First-principles data

According to PBEsol, tetragonal Co2Mo2Ni (I4/mmm, No. 139) (+1.5% biaxial strain in the (110) plane) has a volume of 12 Å³ per atom. At the PBEsol level, tetragonal O4TiW (I-4m2, No. 119) shows a volume of 11 Å³ per atom. At the PBE level, rhombohedral AlGaIn2S6 (R3, No. 146) shows a volume of 20 Å³ per atom. At the PBEsol level, Sn4S5Se3 (Cm) (-3.6% uniaxial strain along [010]) shows a volume of 24 Å³ per atom. According to MACE-MPA-0 (machine-learned potential), trigonal BiCl12Cs4Nb (P-3m1, No. 164) has a volume of 40 Å³ per atom. At the r2SCAN level, SrFe2HfO6 (R32) shows a volume of 12 Å³ per atom. According to PBEsol, trigonal F12GaRb4Ta (P-3m1, No. 164) has a volume of 18 Å³ per atom. At the CHGNet 0.3.0+D3(BJ) (machine-learned potential) level, Ga2PAs (P3m1) shows a volume of 21 Å³ per atom.